First-principles data

formula; space group; functional; result
SbOF; P2₁/c, monoclinic; r2SCAN+rVV10 shifted to the HSE06 gap; "refractive index at 589 nm (nearly perpendicular to the bc plane) 2.02; refractive index at 589 nm (along b) 2.10; refractive index at 589 nm (at 5° from c) 2.22"
CsBr4; P21/c; r2SCAN+rVV10 shifted to the HSE06 gap; "onset of direct absorption at 1 per μm 3.12 eV; theoretical onset above band gap 0.01 eV; onset of direct absorption at 10 per μm 3.15 eV; direct absorption at 589 nm 0.00 per μm; efficiency of an ideal solar cell 0.5 μm thick by direct absorption 3.3 %"
Ti₄AlC₂Bi; P6̄m2, hexagonal; r²SCAN; "elastic constant (C11) 271 GPa; elastic constant (C12) 92.9 GPa; elastic constant (C13) 62.3 GPa; elastic constant (C33) 239 GPa; elastic constant (C44) 84.9 GPa"
CaCuP; P6̄m2, hexagonal; r²SCAN; "interband ε2 (0.5 eV) 5.9; interband ε2 (0.75 eV) 0.02; interband ε2 (1 eV) 0.00; interband ε2 (1.25 eV) 0.00; interband ε2 (1.5 eV) 0.04; interband ε2 (2 eV) 7.0"
CsPb₂AlCl₈; P1̄, triclinic; r2SCAN+rVV10; volume 29 Å³ per atom
C₂H₆O₆S₂Zn; Cc, monoclinic; r2SCAN+rVV10; "nearest neighbours (H–O) 0.99 Å; nearest neighbours (H–C) 1.09 Å; nearest neighbours (O–S) 1.53 Å; nearest neighbours (Zn–O) 2.00 Å"
Na3PaTi2Te6; C2/m; r2SCAN+rVV10; "magnetisation 0.14 T; spin polarisation at Fermi level 100 %"
RbNaCe2S4; Imma; r2SCAN+rVV10; "electron density of states mass 0.65 m_e; effective density of conduction states at 300 K 1.3e+19 per cm³; distance to the next conduction band of its spin 0.01 eV; distance to the conduction bottom of the other spin 0.19 eV; hole density of states mass 16 m_e; effective density of valence states at 300 K 1.5e+21 per cm³"
KCrBrCl₂; P4/mmm, tetragonal; r2SCAN+U+rVV10; formation energy -1.6 eV per atom
BiAsS₃; Pnma, orthorhombic; r2SCAN+rVV10; "electrons per atom (filled shells, Bi 6s) 1.9; band centre from the valence band top (filled shells, Bi 6s) -10.25 eV; electrons per atom (filled shells, Bi 6p) 2.2; electrons per atom (filled shells, As 4s) 1.9; band centre from the valence band top (filled shells, As 4s) -10.01 eV; electrons per atom (filled shells, As 4p) 2.6"
BaMgAl2Si; Imm2; r²SCAN; mean interband ε2 from 800 to 2500 nm 24
Mn₂CoSn; Imm2, orthorhombic; r²SCAN; "elastic constant (C11) 108 GPa; elastic constant (C12) 97.6 GPa; elastic constant (C13) 92.3 GPa; elastic constant (C22) 184 GPa; elastic constant (C23) 42.5 GPa; elastic constant (C33) 159 GPa"